First-principles data

1. orthorhombic BeMgBaTe3 (Cmcm): r²SCAN calculated direct band gap 2.01 eV
2. rhombohedral NiGeO3(0001) surface (R-3): r²SCAN surface formation energy 1.0 J m⁻²
3. Bi3GeVMoO12 (Cc), (010) surface: r²SCAN surface formation energy 0.5 J m⁻²
4. tetragonal PdZn2K2O4 (P42/m): r²SCAN net magnetization 0.0 μ_B/atom
5. trigonal ZnMgGeSeBrCl3 (P3m1): HSEsol volume per atom 25 Å3/atom
6. orthorhombic PaCa2N3(1 1 1) surface (Cmcm): r²SCAN ionization potential (IP) 3.1 eV
7. Zr2N2Se (P63/mmc): HSE calculated direct band gap 2.48 eV, calculated SOC-corrected band gap 1.11 eV, crystallographic density Dx 6.35 g/cm³, E_hull (compound itself excluded from the hull) -154 meV atom⁻¹
8. ScTcC2 (R3m), (02-21) surface: r²SCAN surface formation energy 2.7 J m⁻²
9. rhombohedral RhInCs2Te2Se2 (R-3m): r2SCAN+rVV10 volume per atom 30 Å3/atom
10. rhombohedral ScZnTlSe3 (R3m): r²SCAN net magnetization 0.0 μ_B/atom
11. orthorhombic sodium tantalum oxide(0 1 2) surface (Pnma): r²SCAN surface formation energy 1.3 J m⁻²
12. orthorhombic tetraindium triselenide (In4Se3) (Pnnm): HSE calculated direct band gap 0.62 eV; vs observed: band gap = 0.64 eV (orthorhombic, direct)
13. ScVC2 (P63/mmc): r²SCAN net magnetization 0.0 μ_B/atom
14. orthorhombic Al4Gd3SiO11N (F222): HSE calculated electronic band gap 3.8 eV
15. orthorhombic Ni3Co13 (Amm2): r²SCAN volume per atom 11 Å3/atom
16. LiInSe2 (Fd-3m): r²SCAN hydrogenic donor binding energy 9.1 meV, effective donor Bohr radius aD 27.5 Å, static relative permittivity εr screening a point charge 28.3
17. orthorhombic stannic oxide (SnO2) (Pnma), (1 0 0) facet: HSE06, as a correction to r2SCAN+rVV10 HSE06-calculated ionization energy (IE) 9.19 eV, HSE06 electron affinity of the most stable surface 6.12 eV; vs observed: SnO2 (P42/mnm): ionisation energy = 7.9 eV (valence band maximum relative to vacuum), electron affinity = 4.8 eV
18. Cu6AgAu5 (C2/m): r²SCAN volume per atom 15 Å3/atom
19. BaNi3Co2O10 (C2/m): r2SCAN+U+rVV10 net magnetization 0.0 μ_B/atom
20. tetragonal Sc2CsAs2 (I4/mmm): r2SCAN+rVV10 modulus of rigidity (G) 14 GPa, Young's modulus E 36 GPa
21. cubic potassium metaphosphate (KPO3) (P213), face: (1 0 0): r²SCAN surface energy of the most stable (100) termination 0.35 J m⁻²
22. Co6AlSi (P4/mmm): r²SCAN enthalpy of formation -0.2 eV/atom
23. tetragonal PdMg9Si10P20 (I-4): r²SCAN ion-clamped dielectric constant (r²SCAN) 9.19
24. tetragonal Sc3AsSe (P4/nmm): r²SCAN (remark: the magnetic order is undecided) maximum local magnetic moment 0.31 μB, net magnetization 0.05 T, unsigned degree of spin polarisation at EF 15 %, magnetic energy difference ΔE = E_other − EFM (lowest-energy other order) 1 meV per magnetic atom